Computed values

- dehydrated amorphous SiO2 with strained, exposed Si sites and 1.4 free OH/nm², Cl atom (bonded to Si of the surface) of reacted AlCl3 (split into AlCl2 (on O) and Cl (on Si)), adsorbate coverage of 0.69 per nm²: r²SCAN on r²SCAN+rVV10 geometries (remark: one small patch, and a learned potential made the glass; the surface is metastable, as it has a lower form; other products may be lower) ground-state partial charge on Cl from Bader analysis -0.75 e, Bader atomic charge q(Cl) in the core-hole final state, hole charge counted 0.03 e, gain in QTAIM electron population of the adsorbate due to the core hole (exaggerates the charge transfer) 0.20
- bare, unpassivated (001) surface of the monoclinic polymorph of HfO2, Cl atom (bonded to 2 Hf of the surface) of reacted TiCl4 (split into Cl3Ti (on Hf and O) and Cl (on Hf)), adsorbate coverage of 0.95 per nm²: r²SCAN on r²SCAN+rVV10 geometries (remark: the surface is metastable, as it has a lower form; other products may be lower) ground-state partial charge on Cl from Bader analysis -0.66 e, Bader atomic charge q(Cl) in the core-hole final state, hole charge counted 0.04 e, gain in QTAIM electron population of the adsorbate due to the core hole (exaggerates the charge transfer) 0.22
- pristine ruthenium (0001) substrate, Cl atom (bonded to 3 Ru of the surface; one of 3 alike) of reacted MoOCl4 (split into ClMoO (on Ru) and 3 × Cl (on Ru)), adsorbate coverage of 0.99 per nm²: r²SCAN on r²SCAN+rVV10 geometries (remark: other products may be lower) ground-state partial charge on Cl from Bader analysis -0.45 e, Bader atomic charge q(Cl) in the core-hole final state, hole charge counted -0.01 e, gain in QTAIM electron population of the adsorbate due to the core hole (exaggerates the charge transfer) 0.65, CLS_max − CLS_min for Cl 2p3/2 over like atoms (initial state) 0.22 eV
- (2×1)-reconstructed Si(100) surface with one Si–OH and one Si–H per dimer, all Si–OH on the same side of the row, Cl atom (in AlCl; bonded to Al) of the adsorbed product of the step O-H* + O-AlCl2* → (O)2AlCl* + HCl (earlier: AlCl3 monomer binds at O-H and loses Cl as HCl), adsorbate coverage of 0.85 per nm²: r²SCAN on r²SCAN+rVV10 geometries (remark: the product may have lower forms) ground-state partial charge on Cl from Bader analysis -0.79 e, Bader atomic charge q(Cl) in the core-hole final state, hole charge counted 0.05 e, gain in QTAIM electron population of the adsorbate due to the core hole (exaggerates the charge transfer) 0.16
- a-Al2O3 functionalized with OH at 7.2 groups/nm², Cl atom (bonded to Si) of intact adsorbed Si(nPr)Cl3, adsorbate coverage of 0.90 per nm²: r²SCAN on r²SCAN+rVV10 geometries (remark: one small patch, and a learned potential made the glass; the surface is metastable, as it has a lower form; at best metastable, as a reacted form is lower; a bond of the surface opens) ground-state partial charge on Cl from Bader analysis -0.75 e, Bader atomic charge q(Cl) in the core-hole final state, hole charge counted 0.01 e, gain in QTAIM electron population of the adsorbate due to the core hole (exaggerates the charge transfer) 0.09